Compound	System	Theory	Remark	Ge-Sn Wiberg bond order (bond to the leaving group)	Intrinsic atomic orbital charge on the central Ge [e]	Intrinsic atomic orbital charge on the leaving Sn [e]	Ge-O Wiberg bond order (forming bond)
first transition state in the aqueous oxidation of the Ge-Sn bond of Ge(OH)3-SnH3 (a cluster model of GeSn) by peracetic acid	3 further explicit waters, etchant at 1 mol/L, multistep oxidation; at this point: Ge-O forms	ωB97M-V/SMD//B3LYP-D4	a structure keeps a stray imaginary mode	0.85	1.24	0.61	0.05